Computed values

| Crystal | Symmetry | System | Theory | Remark | Result |
|---|---|---|---|---|---|
| AgHfPO5 | C2/c | - | HISS | - | incompressibility 109 GPa |
| tetragonal S$_{2}$Si | - | uniaxially strained by +1% along [100] | DFT (PBEsol) | - | calculated band gap E$_{g}$ 2.9 eV |
| As$_{2}$Sn$_{2}$Te$_{5}$ | P$\bar{3}$m1, no. 164 | (0001) in-plane biaxial strain of -2% | revPBE0 | doubtful | calculated band gap E$_{g}$ 0.8 eV |
| Ga$_{5}$IrZr$_{3}$ | P$\bar{6}$2m, no. 189 | - | PET-OMat-S (machine-learned potential) | without LO-TO splitting | highest Γ-point phonon frequency 224 1/cm |
| Cd$_{3}$HgS$_{3}$Te | R3m, no. 160 | - | SevenNet-l3i5 (machine-learned potential) | - | E$_{f}$ -0.5 eV per atom |
| Mg4VPAs6 | Cm | - | PET-OMAD-S (machine-learned potential) | - | E$_{f}$ -0.2 eV per atom |
| HgMgP$_{4}$Pb$_{2}$ | I$\bar{4}$, no. 82 | - | MVS | - | directionally averaged hole effective mass (harmonic mean) 0.162 mₑ |
| PbSb$_{4}$SnZn$_{2}$ | I$\bar{4}$, no. 82 | - | HSE06 hybrid DFT | - | E$_{f}$ -0.1 eV per atom |
| B2Cl3I3 | P-6 | - | HSE06+D3 | - | calculated band gap E$_{g}$ 3.7 eV |
| Hf$_{3}$Se$_{8}$Te | R$\bar{3}$m, no. 166 | - | DFT-LDA | doubtful: it includes the strain energy of another functional's geometry | E$_{f}$ -1.0 eV per atom |
| MoCu4 | I4/m | on the lattice of MoNi4 | r2SCAN meta-GGA | - | ρ$_{ph}$(300 K) in the ab plane 48.68 μΩ-cm; c-axis electron-phonon resistivity at room temperature 32.97 μΩ-cm; λ 0.443; electron mean free path at room temperature 3.021 nm |
| ordered Hg$_{0.6}$Zn$_{0.4}$Se | Imm2, no. 44 | - | r2SCAN+D4 | - | E$_{f}$ -0.5 eV per atom |